{"formula": "monoclinic hafnium oxide", "sg": "P2₁/c, #14", "case": "defect pair of a substitutional W impurity at the Hf site and a substitutional Ca impurity at the Hf site, charge -2, spin 1, about C1 symmetry, nucleus: O with 2 Hf at 2.04 to 2.09 Å and 1 W at 2.07 Å, 2.07 Å from the atom with the most spin", "xc": "HSE06 hybrid DFT", "net p spin on the atom (in its PAW sphere) [electrons]": 0.020}
{"formula": "one adsorbed Si atom on an Au(100) substrate", "xc": "DFT (PBEsol)", "remark": "the same calculation in r2SCAN+rVV10 missed its lab check on barriers", "hopping diffusion barrier in the easiest direction [eV]": 1.142}
{"formula": "SiC (silicon carbide)", "sg": "P6₃mc, #186", "case": "Al_Si at the Si core of the vacancy-type Frank partial dislocation, 4H polytype, b = 1/4[0001], line direction ⟨11-20⟩, fault plane (0001), lowest-energy core found, one defect every 12.3 Å along the line", "xc": "r2SCAN meta-GGA", "distance from Al to its nearest atom (in the bulk, charge -1) [Å]": 1.97, "Löwdin charge of Al (in the bulk, charge -1) [e]": 0.83}
{"formula": "amorphous indium gallium zinc oxide with an atomic ratio of In:Ga:Zn = 2:3:1", "case": "O vacancy holding one H (charge 0; as H on metal; the missing O was bonded to 1 In, 1 Ga and 1 Zn; nearest metals Ga at 1.9 Å, Zn at 2.0 Å, In at 2.1 Å, In at 3.2 Å and In at 3.2 Å)", "xc": "LAK on r²SCAN geometries", "remark": "not checked against measurements; a learned potential made the glass; it may ionize in a larger cell; this form is never the stable one in HSE06", "standard deviation of the whole ESR pattern from In, Ga and H hyperfine splittings [mT]": 851.6, "standard deviation of the whole ESR pattern from In, Ga and H hyperfine splittings (without the nucleus that adds most) [mT]": 18.1, "participation ratio of the spin (as a share of a cell of about 170 atoms)": 0.024}
{"formula": "bare GaAs(110)", "case": "F atom (bonded to 2 Ga of the surface) of reacted ClF3 (split into Cl (on As), F (on As) and 2 × F (on Ga)), coverage 0.74 per nm²", "xc": "PBEsol ΔSCF on r²SCAN+rVV10 geometries", "remark": "not checked against measurements; other products may be lower", "core-level F 1s binding-energy shift (relative to F bonded to Cl in gaseous ClF3, a mean over 3 such atoms) [eV]": -3.50}
{"formula": "alpha-quartz silica", "sg": "P3₂21, #154", "case": "defect pair of a substitutional F impurity at the O site and a substitutional C impurity at the O site, spin state with total moment 0 μB for defect charge +1 and 1 μB for defect charge 0", "xc": "HSE06 hybrid DFT", "transition level above valence band (+1/0) [eV]": 1.47, "transition level below conduction band (+1/0) [eV]": 6.35}
{"formula": "SiH3 adsorbed on Si-terminated NbSi2(10-12) precovered with 7.8 CH3 per nm²", "case": "1.53 nm² cell", "xc": "optB88-vdW//rev-vdW-DF2", "remark": "the same calculation in rev-vdW-DF2 missed its lab check on clean surfaces; the surface itself rearranges; the layer rearranges into a higher form than its reference, and a lower one may exist; may include a further rebuilding of the surface", "formation energy (against SiH4(g) and H2(g)) [eV]": -0.23, "change in adsorption energy from the clean surface (positive if weaker) [eV]": 0.62}
{"formula": "TiN(001)/a-SiO₂/TiN(001) MIM structure with 1.7 added oxygen atoms per nm²", "case": "Si atom (bonded to 2 O at 1.63 to 1.70 Å and 2 N at 1.64 to 1.76 Å; bonded to the added N; 2.1 Å into the amorphous SiO2 from the electrode's outer plane) at N on O's site (1.9 Å into the amorphous SiO2 from the electrode's outer plane) in a stack", "xc": "PBEsol ΔSCF on r²SCAN geometries", "remark": "atoms' shifts narrowly missed their lab check; one small model of the interface; the frozen core made Si's shifts 12% too large in test molecules", "core-level Si 2p binding-energy shift (relative to the same atom without the defect) [eV]": -0.95, "initial-state part of the Si 2p shift (relative to the same atom without the defect) [eV]": -0.81, "final-state (screening) part of the Si 2p shift (relative to the same atom without the defect) [eV]": -0.14}
{"formula": "gaseous PtBr2(CO)", "case": "name: dibromo(carbonyl)platinum", "xc": "binary-encounter-Bethe (BEB) theory on G0W0 levels//ωB97X-D3(BJ)", "remark": "not checked against measurements", "peak total electron-impact ionization cross section [Å²]": 17.4, "electron energy at the peak of the ionization cross section [eV]": 70}
{"formula": "HfSiO₄ (hafnium silicate)", "sg": "I4₁/amd, #141", "case": "defect pair of interstitial H and a Hf vacancy, charge -1, atom: Hf with 7 O at 1.97 to 2.22 Å, 3.6 Å from the defect", "xc": "HSE06 ΔSCF on r²SCAN geometries", "remark": "such values missed their lab check, which had only other elements; the frozen core may make Hf's shifts 10 to 20% too large", "core-level Hf 4f binding-energy shift (relative to the perfect crystal) [eV]": -0.49}
{"formula": "amorphous indium gallium zinc oxide with an atomic ratio of In:Ga:Zn = 1:1:2", "case": "O atom (bonded to 1 In, 1 Ga and 1 Zn; 3.90 Å from the defect) at an O vacancy (charge +2; the missing O was bonded to 1 In and 2 Zn; nearest metals Zn at 2.0 Å, Zn at 2.4 Å, In at 2.7 Å, Ga at 3.1 Å and Ga at 3.5 Å)", "xc": "r2SCAN meta-GGA", "remark": "such values missed their lab check; a learned potential made the glass", "quadrupole coupling C_Q of ¹⁷O [MHz]": 5.78, "field-gradient asymmetry η": 0.31}
{"formula": "aqueous ligand substitution [Pt(OH)₄(H₂O)₂] + C₂H₄O₂ → [Pt(C₂H₃O₂)(OH)₃(H₂O)₂] + H₂O", "case": "ligand, in any protonation state: acetate", "xc": "r²SCAN-D4/SMD//B3LYP-D4 with no outer waters", "remark": "not checked against measurements, and ωB97M-V/SMD's mean absolute error on binding constants is 9.3 log units", "log10 of the equilibrium constant at 25 °C": 7.4}
{"formula": "the reaction CH2OH* → CHOH* + H* on Mo/Si-terminated tetragonal MoSi2(110)", "xc": "optB88-vdW//rev-vdW-DF2", "remark": "the same calculation in rev-vdW-DF2 missed its lab check", "activation barrier from the adsorbed reactant [eV]": 0.86}
{"formula": "Mg at the Σ27(115)[11̄0] STGB in fcc Cu", "case": "Cu substitutional site, 1.4 Å off the boundary plane, 1 solute/1.00 nm²", "xc": "r2SCAN meta-GGA", "remark": "this method missed its lab check", "segregation energy from a substitutional site in bulk Cu (negative if bound) [eV]": -0.02}
{"formula": "alpha-alumina", "case": "defect pair of an Al vacancy and a substitutional Zn impurity at the Al site, charge -2, spin 1, about C1 symmetry, nucleus: O with 3 Al at 1.82 to 2.01 Å and 1 Zn at 2.15 Å, 4.92 Å from the atom with the most spin", "xc": "HSE06 hybrid DFT", "principal ¹⁷O hyperfine value (smallest in size) [MHz]": -5.82, "principal ¹⁷O hyperfine value (middle in size) [MHz]": -5.95, "principal ¹⁷O hyperfine value (largest in size) [MHz]": -36.4, "core-polarization part of the isotropic ¹⁷O hyperfine coupling [MHz]": 8.32}
{"formula": "the reaction Rh(cod)(Cp)* → Rh(cyclo[CH2CH2CHCHCH2CHCHCH])(Cp)* + H* on Rh(211) precovered with 7.9 O per nm²", "case": "1.78 nm² cell, cod: 1,5-cyclooctadiene", "xc": "harmonic transition-state theory on r²SCAN+rVV10//rev-vdW-DF2", "remark": "the same calculation in rev-vdW-DF2 missed its lab check on clean surfaces' barriers; the barrier may be too high, as the path starts above the reactants' lowest state; the layer rearranges into a higher form than its reference, and a lower one may exist; the slab's lower magnetic state isn't used; may be too fast, as any rise to the separated fragments isn't counted", "log10 of the reaction probability per collision from the gas (300 °C, if the layer doesn't block it)": -0.5}